With DFT (PBE), we obtain for Cs₃Mo₂Cl₉ [R3m] a density of 3.40 g/cm³, an energy above competing phases of 8 meV/atom and a cohesive energy of 3.46 eV/atom.
With DFT (PBE), we obtain for MgBe₂F₆ [I-42m] a density of 1.31 g/cm³ and a cohesive energy of 5.07 eV/atom.
Calculations on CrB₂O₄F₂ [Cm] with r²SCAN+rVV10 yield a density of 3.85 g/cm³, an energy above competing phases of 160 meV/atom and a cohesive energy of 5.74 eV/atom.
Calculations on Li₇Si₂O₆(AsO₄) [Pmn2₁] with r2SCAN meta-GGA yield a density of 2.83 g/cm³, an energy above competing phases of 6 meV/atom and a cohesive energy of 5.05 eV/atom.
Calculations on NaBaP [P-62m] with r2SCAN meta-GGA yield a density of 3.72 g/cm³, an energy above competing phases of -82 meV/atom and a cohesive energy of 3.15 eV/atom.
With DFT (PBE), we obtain for Ni₂AlGe [Fm-3m] a density of 7.28 g/cm³, an energy above competing phases of 111 meV/atom, a cohesive energy of 4.54 eV/atom and a states at Fermi level of 0.35 per eV per atom.
With r²SCAN+rVV10, we obtain for KVBr₃ [Pnma] a density of 3.85 g/cm³ and a cohesive energy of 3.63 eV/atom.
Calculations on antifluorite Mg₂Ge with r2SCAN meta-GGA yield a density of 3.12 g/cm³, an energy above competing phases of -101 meV/atom and a cohesive energy of 2.79 eV/atom. In the lab, it shows a density of 3.08 g/cm³ (antifluorite).
With r²SCAN+rVV10, we obtain for KRh₂Te₂ [I4/mmm] a density of 6.79 g/cm³, a cohesive energy of 4.02 eV/atom and a states at Fermi level of 0.63 per eV per atom.
With r²SCAN+rVV10, we obtain for PdReCl₆ [R-3] a density of 4.63 g/cm³, an energy above competing phases of 97 meV/atom and a cohesive energy of 3.27 eV/atom.
Calculations on hexagonal Pt₂Si with r2SCAN meta-GGA yield a density of 15.90 g/cm³, an energy above competing phases of 122 meV/atom, a cohesive energy of 5.99 eV/atom and a states at Fermi level of 0.18 per eV per atom. Measurements on Pt2Si (P-62m) find a density of 16.271 g/cm³ (β, Fe2P type, X-ray density).
With r²SCAN+U, we obtain for MnO [P6₃/mmc] a density of 4.64 g/cm³ and an energy above competing phases of 16 meV/atom. In the lab, MnO (Fm-3m) shows a density of 5.44 g/cm³ (given as specific gravity).
Calculations on Na2SrSn4 [C2/c] with DFT (PBE) yield a density of 4.67 g/cm³, an energy above competing phases of -1 meV/atom, a cohesive energy of 2.71 eV/atom and a states at Fermi level of 0.16 per eV per atom.
Calculations on MnTiBr5 [C2/m] with r²SCAN+U+rVV10 yield a density of 4.26 g/cm³ and an energy above competing phases of 8 meV/atom.
With r²SCAN+rVV10, we obtain for FrCaI3 [Pnma] a density of 4.71 g/cm³ and an energy above competing phases of 9 meV/atom.
Calculations on LuTeI [R3m] with r²SCAN+rVV10 yield a density of 6.53 g/cm³, an energy above competing phases of 50 meV/atom and a cohesive energy of 4.34 eV/atom.